DFT results

compound  case  method  remark  defect binding energy (positive if binding is favorable) relative to F_i placed 7.5 Å inside the Si, with the Fermi energy at the VBM of Si [eV]  BE vs. interstitial F at depth 7.5 Å in Si (E_F at Si midgap, positive = bound) [eV]  binding energy E_B in the n-type limit (E_F at the Si CBM, reference: F interstitial 7.5 Å into the Si, positive means bound) [eV]
a Si dangling bond (backed by two O and one Si) with added F near the interface of SiO2 on Si(111)  1.4 Å into the amorphous SiO2 from interface 1  hybrid DFT (HSE06)  one site in one model; the site was built around H, so may be tight; a lower structure may be missing; not checked against measurements  2.85  3.97  4.02